Simulation summary

Compound & System & Functional & Remark & Bond cleavage energy at 0 K [eV] \\
\hline
the gas-phase dissociation MoOCl → MoO + Cl & - & ωB97M-V//ωB97X-D3(BJ) & not checked against measurements & 4.74 \\
gas-phase dissociation TiCl(OMe) → Ti(OMe) + Cl & - & PBE0-D3(BJ)//ωB97X-D3(BJ) & not checked against measurements; a ground state's spin is unsure & 5.21 \\
gas-phase dissociation MoCp2Cl → MoCpCl + Cp & - & PBE0-D3(BJ)//ωB97X-D3(BJ) & not checked against measurements & 3.49 \\
reaction TaClBr$_2$(g) → TaClBr(g) + Br(g) & - & CCSD(T)//ωB97X-D3(BJ) & not checked against measurements; a ground state's spin is unsure & 3.99 \\
gas-phase dissociation Hf(OMe)4(NCMe) → Hf(OMe)4 + MeCN & NCMe: acetonitrile & PBE0-D3(BJ)//ωB97X-D3(BJ) & not checked against measurements & 0.28 \\
reaction IrF$_2$(OH)(g) → IrF(OH)(g) + F(g) & - & r²SCAN-D4//ωB97X-D3(BJ) & not checked against measurements & 3.68 \\
the gas-phase dissociation RhOBr2 → RhBr2 + O & - & PBE0-D3(BJ)//ωB97X-D3(BJ) & not checked against measurements & 3.47 \\
gas-phase dissociation MeCH=NH → CH2CHNH + H & parent molecule: ethanimine & PBE0-D3(BJ)//ωB97X-D3(BJ) & not checked against measurements & 3.73 \\
removal of CO from gaseous FeH$_2$(CO) to leave FeH$_2$ & - & PBE0-D3(BJ)//ωB97X-D3(BJ) & not checked against measurements; a ground state's spin is unsure & 0.51 \\
gas-phase dissociation Htfac → tfac + H & parent molecule: trifluoroacetylacetone (enol), tfac: the neutral radical of the trifluoroacetylacetonato ligand & r²SCAN-D4//ωB97X-D3(BJ) & not checked against measurements & 3.97 \\
gas-phase dissociation SnMe3(NSi2H6) → SnMe3 + NSi2H6 & - & B2GP-PLYP-D3(BJ)//ωB97X-D3(BJ) & not checked against measurements & 3.89 \\
gas-phase dissociation InBr3(OMe2) → InBr3 + Me2O & - & B2GP-PLYP-D3(BJ)//ωB97X-D3(BJ) & not checked against measurements & 1.00 \\